Computed values

crystal, system, theory, remark, core-level Hf 4f7/2 binding-energy shift (relative to the substrate's own line) [eV], initial-state part of the Hf 4f7/2 shift (relative to the substrate's own line) [eV], final-state (screening) part of the Hf 4f7/2 shift (relative to the substrate's own line) [eV]
bare monoclinic HfO2(001), "surface Hf atom (bonded to 5 O, and to F of the adsorbate; 0.8 Å below the adsorbate-free surface's top heavy atom) beside intact adsorbed XeF2, coverage 0.95 per nm²", r2SCAN ΔSCF on r2SCAN+rVV10 geometries, "its lab check passed, but had no case like this; the surface is metastable, as it has a lower form; at best metastable, as a reacted form is lower; less sure for a transition metal in a compound", 0.16, 0.02, 0.14